DFT results

| compound | system | theory | Si-O Wiberg bond order (bond to the leaving group) | intrinsic atomic orbital charge on the central Si [e] | intrinsic atomic orbital charge on the leaving O [e] |
|---|---|---|---|---|---|
| fourth transition state in the aqueous cleavage of the Si-O bond of Si(OSi(OH)3)(OH)2-OSi(OH)3 (a cluster model of SiO2) by HF with H3O⁺ | 3 further explicit waters, etchant at 1 mol/L, its parts already together, associative path; at this point: Si-O breaks | ωB97M-V/SMD//B3LYP-D4 | 0.20 | 1.98 | -0.87 |
| third intermediate in the aqueous cleavage of the Si-O bond of SiF3-OSi(OH)3 (a cluster model of SiO2) by HF2⁻ with NH4⁺ | 3 further explicit waters, etchant at 1 mol/L, its parts already together, associative path; at this point: adduct | ωB97M-V/SMD//B3LYP-D4 | 0.36 | 2.01 | -0.85 |